r2SCAN+U+rVV10 run on AgMnBrCl6 [C2] finished: Ag 4d electron count per atom (filled states) = 9.5, mean energy of the filled silver 4d states measured from the valence band edge = -3.44 eV, Mn 3d electron count per atom (filled states) = 5.1, mean energy of the filled manganese 3d states measured from the valence band edge = -3.96 eV, Br 4p electron count per atom (filled states) = 4.9, mean energy of the filled bromine 4p states measured from the valence band edge = -1.86 eV
r2SCAN run on Sc8CO3S3 [R-3m] finished: S 3p electron count per atom (filled states) = 4.7, S 3p-band center vs. EF (occupied states) = -5.37 eV